r2SCAN+rVV10 run on R-3m Bi3Se4(0001) on R-3m Bi(0001) finished: ideal work of separation (W_sep) = 0.54 J m⁻², closest atomic contact across the interface = 3.46 Å, work function of Bi3Se4 minus that of Bi = 0.99 eV
r2SCAN+rVV10 run on Pnma ZrPtGe(001) on Pnma NiGe(101) finished: ideal work of separation (W_sep) = 3.02 J m⁻², closest atomic contact across the interface = 2.48 Å, work function of ZrPtGe minus that of NiGe = -0.26 eV
r2SCAN+rVV10 run on AlSb(110)/t-HfO2(100) finished: ideal work of separation (W_sep) = 1.16 J m⁻², closest atomic contact across the interface = 1.76 Å, interface dipole = 2.51 eV
r2SCAN+rVV10 run on Li(110)/CrB-type VB(101) finished: separation work = 2.36 J m⁻², work of adhesion (lesser of the work of separation and twice the metal surface energy) = 1.10 J m⁻², Young contact angle θ_Y = 0 degrees, interface spacing = 1.73 Å
r2SCAN+rVV10 run on Pd7Se4(010)/Ba3SnO(100) finished: ideal work of separation (W_sep) = 2.19 J m⁻², closest atomic contact across the interface = 2.15 Å, work function of Pd7Se4 minus that of Ba3SnO = 2.30 eV
r2SCAN+rVV10 run on Co2MnSn(110)/BAs(110) (remark: this method failed a lab check: work of separation) finished: ideal work of separation (W_sep) = 2.06 J m⁻²
r2SCAN+rVV10 run on Si2CN4(100)/SrSe(100) finished: ideal work of separation (W_sep) = 0.96 J m⁻², closest atomic contact across the interface = 2.37 Å, interface dipole = 1.87 eV
r2SCAN+rVV10 run on hexagonal YSi2(10-11)/CuGaSe2(110) (remark: this method failed a lab check: work of separation) finished: ideal work of separation (W_sep) = 1.14 J m⁻²
r2SCAN+rVV10 run on Pt(111)/TiSi-terminated Mn5Si3-type Ti5Si3(10−11) (remark: this method failed its lab check) finished: separation work = 5.77 J m⁻², Young contact angle θ_Y = 0 degrees
r2SCAN+rVV10 run on NiMnSb(111)/TlBiS2(0001) (remark: this method failed a lab check: work of separation) finished: ideal work of separation (W_sep) = 1.56 J m⁻²
r2SCAN+rVV10 run on PdAs2(100)/Hf2S(0001) finished: ideal work of separation (W_sep) = 3.45 J m⁻², closest atomic contact across the interface = 2.52 Å, work function of PdAs2 minus that of Hf2S = 0.61 eV
r2SCAN+rVV10 run on Cmcm ZrSi2(010) on Fm-3m HfC(100) finished: ideal work of separation (W_sep) = 2.36 J m⁻², closest atomic contact across the interface = 1.89 Å, work function of ZrSi2 minus that of HfC = 0.33 eV
r2SCAN+rVV10 run on Pnma SrY2O4(001) on P-3m1 ThCu2P2(0001) finished: ideal work of separation (W_sep) = 0.92 J m⁻², closest atomic contact across the interface = 2.02 Å, interface dipole = -0.72 eV
r2SCAN+rVV10 run on MoB(001)/ThTe(110) finished: ideal work of separation (W_sep) = 2.54 J m⁻², closest atomic contact across the interface = 2.77 Å, work function of MoB minus that of ThTe = 2.04 eV
r2SCAN+rVV10 run on W2B(001)/ThIr5(10-10) finished: ideal work of separation (W_sep) = 5.30 J m⁻², closest atomic contact across the interface = 2.40 Å, work function of W2B minus that of ThIr5 = -0.37 eV
r2SCAN+rVV10 run on P6/mmm ScB2(0001) on P63/mmc WS2(0001) (remark: this method failed a lab check: work of separation) finished: ideal work of separation (W_sep) = 2.45 J m⁻²
r2SCAN+rVV10 run on PdCu3(100)/RuS2(100) (remark: this method failed a lab check: work of separation) finished: ideal work of separation (W_sep) = 2.10 J m⁻²
r2SCAN+rVV10 run on Sn(110)/Bi2OS2(001) (remark: this method failed a lab check: work of separation) finished: ideal work of separation (W_sep) = 0.42 J m⁻²
r2SCAN+rVV10 run on Fm-3m NiSi2(110) on Fm-3m ScAs(100) finished: ideal work of separation (W_sep) = 1.10 J m⁻², closest atomic contact across the interface = 2.50 Å, work function of NiSi2 minus that of ScAs = 0.34 eV
r2SCAN+rVV10 run on NbRu(111)/Sr(10-11) finished: ideal work of separation (W_sep) = 2.92 J m⁻², closest atomic contact across the interface = 3.16 Å, work function of NbRu minus that of Sr = 1.85 eV
r2SCAN+rVV10 run on YNi2(110)/K3AuO(110) (remark: this method failed a lab check: work of separation) finished: ideal work of separation (W_sep) = 1.99 J m⁻²
r2SCAN+rVV10 run on tetragonal PbTiO3(100)/MoSe2(0001) finished: ideal work of separation (W_sep) = 0.51 J m⁻², closest atomic contact across the interface = 2.95 Å, interface dipole = 0.18 eV
r2SCAN+rVV10 run on Cmc21 K2Se3(110) on Pmn21 Cu2MgSiSe4(010) finished: ideal work of separation (W_sep) = 0.40 J m⁻², closest atomic contact across the interface = 2.38 Å, interface dipole = -1.04 eV
r2SCAN+rVV10 run on Tm(10-11)/CoSn2(100) finished: ideal work of separation (W_sep) = 2.82 J m⁻², closest atomic contact across the interface = 2.70 Å, work function of Tm minus that of CoSn2 = -1.11 eV